* triclinic BiS2Sb5Se4Te3 in No. 1: r2SCAN-L (remark: doubtful: it includes the strain energy of another functional's geometry) energy of mixing from Bi6Se4S2Te3 and Sb6Se4S2Te3 in the P-1 structure 1.099 meV/atom
* tetragonal NNb8 in No. 136, S-on-N substitution, 1 in every 4 substituted: GAM density of states within about 0.4 eV of the Fermi level 0.870 states/eV per atom
* trigonal barium tetrathiophosphate in No. 164: DFT-LDA median energy of the optical transitions 5.943 eV
* rhombohedral BaC2F2O6Pb2 in No. 166, In-on-Pb substitution, 1 in every 8 substituted: r2SCAN+D3(BJ) lattice constant a 5.135 Å, lattice constant c 23.43 Å, mean distance from the doped site to its nearest neighbour 2.073 Å, change in volume per atom -0.495 %
* Pt3Al in P4/mbm, Pb substituting for Al, 1 in 8: DFT (PBEsol) lattice constant a 5.511 Å, lattice constant c 7.814 Å, change in volume per atom 1.883 %
* tetragonal MoNb2Si2 in No. 127, Cr-on-Mo substitution, 1 in every 6 substituted: hybrid DFT (HSE06) substitution energy 0.46 eV
* 15R-zinc(II) sulfide: PBE0 calculated widest gap near the Fermi level 4.145 eV, calculated gap between filled and empty levels 4.145 eV [expt.: ZnS (phase not stated): band gap 3.6 eV (bulk)]
* tetragonal ordered Zr0.5Ti0.5N in No. 141, neutral vacant N site, 32-atom simulation cell: HSE03 density of states within about 0.4 eV of the Fermi level 0.360 states/eV per atom
* Ti3Pd5 in P4/mmm, Ni substituting for Ti (next to 9 Pd and 5 Ti), 1 in 12: DFT (r2SCAN) substitution energy 1.00 eV
* tetragonal Mo4NbW5 in No. 123: MACE-MPA-0 (machine-learned potential) volume 16.1 Å³/atom
* In3AlSb4 in C2/m, (100) surface, 7.0 Å film: DFT (PBEsol) (remark: doubtful) density of states within about 0.2 eV of the Fermi level 0.306 states/eV per atom
* InNTi2 MAX phase, Sc-on-In substitution, 1 in every 8 substituted: hybrid DFT (HSE06) density of states within about 0.4 eV of the Fermi level 0.424 states/eV per atom
* tetragonal BeS2Zn in No. 122, Ga-on-Zn substitution, 1 in every 8 substituted: DFT (r2SCAN) substitution energy 2.02 eV
* L12 Ni3Pt, Sc-on-Ni substitution, 1 in every 24 substituted: DFT (PBEsol) (remark: doubtful) net spin moment of the cell 16.3 μB
* trigonal titanium disilicide in No. 153, Mg-on-Ti substitution, 1 in every 9 substituted: hybrid DFT (HSE06) substitution energy 2.94 eV
* MgCu6Zn6 in P6/mmm: DFT (PBEsol) (remark: without LO-TO splitting) highest zone-center phonon 316 cm-1
* VPt3 in P21/m, (001) surface, 8.9 Å film: hybrid DFT (HSE06) density of states within about 0.2 eV of the Fermi level 0.591 states/eV per atom, spin polarisation near the Fermi level 7.72 %, largest spin moment on one atom 2.014 μB
* orthorhombic Cs2Rb2SeTe in No. 74: TASK (remark: doubtful) hole mass (harmonic mean over directions) 3.304 m_e
* (110) tetragonal Al2CuNiRu surface in No. 107, 6.3 Å slab: DFT (r2SCAN) surface energy 2.01 J/m2
* Te4O9 in R-3, Zr substituting for Te (6-fold site), 1 in 8: DFT-LDA (remark: doubtful: the moment doesn't fit the electron count, so bands are partly filled on this k-mesh) net spin moment of the cell 1.407 μB, largest spin moment on one atom 0.067 μB
* triclinic Se4TeV in No. 2: OFR2 density of states within about 0.4 eV of the Fermi level 0.406 states/eV per atom
* MnFe4 in R-3m: DFT (PBEsol) density of states within about 0.4 eV of the Fermi level 1.132 states/eV per atom, spin polarisation near the Fermi level 42.10 %, largest spin moment on one atom 2.066 μB
* tetragonal Mg6Sn2Sr in No. 123: DFT (PBEsol) density of states within about 0.4 eV of the Fermi level 0.379 states/eV per atom
* trigonal NbS8Sn3 in No. 156, Br-on-S substitution (site 3 of 8), 1 in every 24 substituted: r2SCAN+SOC (remark: doubtful: it includes the strain energy of another functional's geometry) substitution energy 0.30 eV